First-principles data

r2SCAN+rVV10 predicts that the band of the symmetric Ru-C stretch of CH bonded to two C and Ru (mixed with the skeletal bend at Ru bonded to seven C and O; one mode per cell) at the reacting site after the step O-H* + RuCpEt(CO)2 → O-Ru(C5H5)(CO)2* + C2H6 on α-cristobalite SiO$_2$(101) surface with 4.9 single silanol groups per nm² (A$_{cell}$ = 1.6 nm²) (remark: not checked against measurements; the product may have lower forms; less sure, as it couples to atoms that were held) has an IR intensity per cell with the field normal to the surface of 2.3 km/mol.